trigonal S1 Te7 (No. 154), temperature: 600, bands: hse06, carriers: electrons, doping: 19 by AMSET without the carriers' screening of phonons (r2SCAN's bands fitted to HSE06's, with spin-orbit coupling) → Seebeck coefficient calculated with AMSET at 600 K and an electron concentration of 10¹⁹ cm⁻³ -248 μV K⁻¹
AcAs (Fm-3m), temperature: 600, bands: hse06, carriers: electrons, doping: 19 by AMSET without the carriers' screening of phonons (r2SCAN's bands fitted to HSE06's, with spin-orbit coupling) → Seebeck coefficient calculated with AMSET at 600 K and an electron concentration of 10¹⁹ cm⁻³ -266 μV K⁻¹, (S²σ)_max (n-type, T = 600 K, AMSET) 18.9 μW/(cm K²), AMSET power factor at 600 K and optimal electron doping along the most favourable axis 18.9 μW/(cm K²), n-type power factor anisotropy at 600 K (AMSET, best-axis peak over worst-axis value at the same doping) 1.0, ZT at optimal n-type doping (T = 600 K, assumed κ_L) 0.65
orthorhombic Sb2 Se2 Te1 (No. 62), temperature: 600, bands: hse06, carriers: electrons, doping: 19 by AMSET without the carriers' screening of phonons (r2SCAN's bands fitted to HSE06's, with spin-orbit coupling) → Seebeck coefficient calculated with AMSET at 600 K and an electron concentration of 10¹⁹ cm⁻³ -369 μV K⁻¹
TlSe-type thallium indium disulfide, temperature: 600, bands: hse06, carriers: electrons, doping: 19 by AMSET without the carriers' screening of phonons (r2SCAN's bands fitted to HSE06's, with spin-orbit coupling) → Seebeck coefficient calculated with AMSET at 600 K and an electron concentration of 10¹⁹ cm⁻³ -297 μV K⁻¹, (S²σ)_max (n-type, T = 600 K, AMSET) 3.4 μW/(cm K²), AMSET power factor at 600 K and optimal electron doping along the most favourable axis 7.4 μW/(cm K²), n-type power factor anisotropy at 600 K (AMSET, best-axis peak over worst-axis value at the same doping) 4.7, ZT at optimal n-type doping (T = 600 K, assumed κ_L) 0.15
orthorhombic S3 Ta1 Tl1 (No. 62), temperature: 600, bands: hse06, carriers: electrons, doping: 19 by AMSET without the carriers' screening of phonons (r2SCAN's bands fitted to HSE06's, with spin-orbit coupling) → Seebeck coefficient calculated with AMSET at 600 K and an electron concentration of 10¹⁹ cm⁻³ -464 μV K⁻¹, (S²σ)_max (n-type, T = 600 K, AMSET) 6.2 μW/(cm K²), AMSET power factor at 600 K and optimal electron doping along the most favourable axis 18.2 μW/(cm K²), n-type power factor anisotropy at 600 K (AMSET, best-axis peak over worst-axis value at the same doping) 906.4, ZT at optimal n-type doping (T = 600 K, assumed κ_L) 0.29
tetragonal Ba2 Ge1 P4 (No. 122), temperature: 600, bands: hse06, carriers: electrons, doping: 19 by AMSET without the carriers' screening of phonons (r2SCAN's bands fitted to HSE06's, with spin-orbit coupling) → Seebeck coefficient calculated with AMSET at 600 K and an electron concentration of 10¹⁹ cm⁻³ -457 μV K⁻¹, (S²σ)_max (n-type, T = 600 K, AMSET) 10.1 μW/(cm K²), AMSET power factor at 600 K and optimal electron doping along the most favourable axis 16.5 μW/(cm K²), n-type power factor anisotropy at 600 K (AMSET, best-axis peak over worst-axis value at the same doping) 2.4, ZT at optimal n-type doping (T = 600 K, assumed κ_L) 0.46
orthorhombic Ga1 Na1 Sb4 (No. 62), temperature: 600, bands: hse06, carriers: electrons, doping: 19 by AMSET without the carriers' screening of phonons (r2SCAN's bands fitted to HSE06's, with spin-orbit coupling) → Seebeck coefficient calculated with AMSET at 600 K and an electron concentration of 10¹⁹ cm⁻³ -345 μV K⁻¹, (S²σ)_max (n-type, T = 600 K, AMSET) 28.3 μW/(cm K²), AMSET power factor at 600 K and optimal electron doping along the most favourable axis 41.2 μW/(cm K²), n-type power factor anisotropy at 600 K (AMSET, best-axis peak over worst-axis value at the same doping) 3.2, ZT at optimal n-type doping (T = 600 K, assumed κ_L) 0.79
triclinic Ag1 Cu2 P7 Sn1 (No. 2) by AMSET without the carriers' screening of phonons (r2SCAN's bands fitted to HSE06's, with spin-orbit coupling) → Seebeck coefficient calculated with AMSET at 600 K and an electron concentration of 10¹⁹ cm⁻³ -393 μV K⁻¹, inverse electron lifetime due to polar phonons in the impurity-free crystal at 600 K 16.0 per ps, ratio of POP to total scattering rate for electrons in the pristine crystal at T = 600 K 84 %, electrical conductivity at an electron concentration of 10¹⁹ cm⁻³ and 600 K (AMSET) 213 S/cm
orthorhombic Bi1 Ir1 Se3 (No. 62), temperature: 600, bands: hse06, carriers: electrons, doping: 19 by AMSET without the carriers' screening of phonons (r2SCAN's bands fitted to HSE06's, with spin-orbit coupling) → Seebeck coefficient calculated with AMSET at 600 K and an electron concentration of 10¹⁹ cm⁻³ -406 μV K⁻¹, (S²σ)_max (n-type, T = 600 K, AMSET) 16.1 μW/(cm K²), AMSET power factor at 600 K and optimal electron doping along the most favourable axis 24.9 μW/(cm K²), n-type power factor anisotropy at 600 K (AMSET, best-axis peak over worst-axis value at the same doping) 18.3, ZT at optimal n-type doping (T = 600 K, assumed κ_L) 0.64
orthorhombic Ba1 Hf1 Te3 (No. 62), temperature: 600, bands: hse06, carriers: electrons, doping: 19 by AMSET without the carriers' screening of phonons (r2SCAN's bands fitted to HSE06's, with spin-orbit coupling) → Seebeck coefficient calculated with AMSET at 600 K and an electron concentration of 10¹⁹ cm⁻³ -398 μV K⁻¹, (S²σ)_max (n-type, T = 600 K, AMSET) 19.4 μW/(cm K²), AMSET power factor at 600 K and optimal electron doping along the most favourable axis 23.8 μW/(cm K²), n-type power factor anisotropy at 600 K (AMSET, best-axis peak over worst-axis value at the same doping) 1.7, ZT at optimal n-type doping (T = 600 K, assumed κ_L) 0.77